1. LiOTeY [P4/nmm, no. 129]: r2SCANh net magnetization 0.00 μB/atom
2. AsPdY [P6₃mc, no. 186]: the RPA on formation and cohesion (on PBEsol's orbitals) (remark: from grey As) RPA energy of formation ΔEf -1.27 eV atom⁻¹
3. calcium nitride fluoride (Ca₂NF) [R-3m, no. 166]: r2SCAN heat of formation -2.26 eV atom⁻¹
4. F₆Fe₂Rb [Imma, no. 74]: r2SCAN+U theoretical density 3.67 g cm⁻³, decomposition energy ΔEd (compound minus competing phases) 3 meV per atom
5. Al₂CaSe₄ [Cccm, no. 66]: r2SCAN bulk elastic modulus 38 GPa
6. FeICl [I212121]: r2SCAN+U theoretical density 3.40 g cm⁻³, decomposition energy ΔEd (compound minus competing phases) 54 meV per atom
7. Cl₃I₃Nb₂Te₂ [P-1, no. 2]: r2SCAN+D4 volume 33.0 Å3/atom
8. N₄UY₃ [I4/mmm, no. 139]: r2SCAN largest site-resolved magnetic moment 1.43 Bohr magnetons, magnetic polarization J 0.18 T, ferromagnetic stabilization energy relative to the lowest competing magnetic order 10 meV per magnetic atom